Calculated properties

Crystal  Symmetry  System  Functional  Remark  Result
La on Hf's site near the interface of amorphous HfO2 on amorphous SiO2  -  0.4 Å into the amorphous SiO2 from interface 2, at a site bonded to 7 O  hybrid DFT (HSE06)  one site in one model  net spin moment (charge state -1) 0.00 μB; length of the La atom's shortest bond, to O (charge state -1) 2.290 Å; intrinsic atomic orbital (IAO) charge of the La atom (charge state -1) 1.25 e
amorphous In-Ga-Zn-O (In:Ga:Zn = 1:2:1)  -  O atom (bonded to 3 Ga and 1 Zn at 1.89 to 2.15 Å), defect-free, quenched sample 7  DFT (r2SCAN)  such values missed their lab check; a learned potential made the glass  quadrupole coupling C_Q of ¹⁷O 3.22 MHz; field-gradient asymmetry η 0.70
Be dopant at the coincident-lattice interphase boundary between Cu(111) and body-centred cubic Ta(110)  -  one solute atom per 0.78 nm², matched at 14:10 surface cells, rotated by 10.2°, Ta strained by 3.1% and -2.7%  RPBE  the same calculation in r2SCAN missed its lab check; an idealized interface, with no sites tried inside the Ta; the conductor would break within itself first  Rice-Wang change in the work of separation per solute atom (negative if embrittling) (solute on the Cu fracture surface) 0.22 eV
monoclinic hafnium(IV) oxide  -  Ti_Hf-V_O associate, on the O site with 3 Hf neighbours at a mean 2.08 Å, net spin 0 μB at charge +2 and 1 μB at charge +1  DD-r2SCAN  -  mass-weighted displacement ΔQ between the charge states (+2/+1) 1.77 amu^½ Å; largest displacement of an atom between the charge states (+2/+1) 0.12 Å
ordered Sc₀.₁₂₅Al₀.₈₇₅N  Cm, no. 8  point defect Au_Sc, an ordered alloy  DD-RSH-CAM  -  distance from the Au atom to its nearest neighbour, N (charge +2) 2.02 Å; displacement of the Au atom from the lattice site (charge +2) 0.04 Å; distance from the Au atom to its nearest neighbour, N (charge +1) 2.12 Å; displacement of the Au atom from the lattice site (charge +1) 0.06 Å; distance from the Au atom to its nearest neighbour, N (charge 0) 2.10 Å; displacement of the Au atom from the lattice site (charge 0) 0.13 Å
4H-carborundum  P6₃mc, no. 186  Mg_Si-Cᵢ associate, 4H polytype, charge +1, spin 1/2, on the quasi-cubic site of Si, about Cs symmetry, nucleus: Si with 4 C at 1.87 to 1.88 Å, 2.52 Å from the atom with the most spin, mean of 2 alike  hybrid DFT (HSE06)  the isotropic part lacks core polarization  isotropic ²⁹Si hyperfine coupling a -43.8 MHz; axial ²⁹Si hyperfine coupling b (A∥ = a + 2b) -1.92 MHz
solid Fe(C6H12NS2)3 (C6H12NS2 has SMILES CCN(C(=S)[S-])C(C)C)  -  molecular crystal, space group P21/c, 4 formula units per primitive cell  rev-vdW-DF2  -  density 1.429 g/cm³; lattice constant along the unique axis 10.083 Å
InGaZnO4  P2/m  N on O's site next to W on In's site, Ga and Zn ordered in rows, charge +1, spin 1/2, on the In site with 6 O at a mean 2.19 Å and the O site with 1 Ga and 3 In at a mean 2.15 Å, about Cs symmetry, nucleus: O with 1 W at 2.02 Å, 1 Zn at 2.04 Å and 2 In at 2.22 to 2.23 Å, 2.02 Å from the atom with the most spin, mean of 2 alike  r2SCAN on HSE06 geometries  sensitive to the k-mesh  net spin on the atom (in its Voronoi cell) 0.039 electrons
Q³ α-cristobalite SiO₂(101) surface (4.9 SiOH nm⁻²)  -  band of the O-H stretch of weakly hydrogen-bonded OH bonded to Si (the higher in wavenumber of 2 such; 2 modes per cell) at the reacting site before the step O-H* + SiMe3(OMe) → O-SiMe2(OMe)* + CH4, 1.6 nm² cell  rev-vdW-DF2  such values missed their lab check in r2SCAN+rVV10  harmonic wavenumber (intensity-weighted mean) 3623 cm-1
am-Al₂O₃ with a surface OH concentration of 7.2 per nm²  -  N atom (bonded to C and Mo; accepting an H bond from O; one of 2 alike) of intact adsorbed Mo(NtBu)2(NMe2)2, coverage 0.45 per nm²  r2SCAN ΔSCF on r2SCAN+rVV10 geometries  its lab check passed, but had no case like this; one small patch, and a learned potential made the glass; the surface is metastable, as it has a lower form; at best metastable, as a reacted form is lower; a bond of the surface opens  core-level N 1s binding energy (from the vacuum level of the adsorbate-free surface, calibrated to one measured line) 402.84 eV
elementary step TiCl₄(ads) + SiI₃(ads) → TiCl₃(ads) + SiClI₃(ads) on Si/Ti-terminated C54 TiSi₂(131) (a < b < c axis setting)  -  -  optB88-vdW//rev-vdW-DF2  the same calculation in rev-vdW-DF2 missed its lab check; the saddle has no imaginary mode on a rigid slab; close to its periodic image, so may depend on the cell's size; a much lower path may exist; a reactant or product has no intact minimum; further bonds break past the saddle  activation barrier from the separately adsorbed reactants 1.45 eV
wolfram  Im-3m, no. 229  ordered alloy formed by replacing 1 out of every 16 W atoms with Ti, neutral W15Ti cell of symmetry Pm-3m, in tension along [100], other stresses relaxed  DFT (r2SCAN)  -  true tensile stress (at 15% tensile strain) 33.3 GPa; true tensile stress (at 16.4% tensile strain) 33.5 GPa; true tensile stress (at 17.5% tensile strain) 33.4 GPa; true tensile stress (at 18.8% tensile strain) 32.8 GPa; true tensile stress (at 20% tensile strain) 31.7 GPa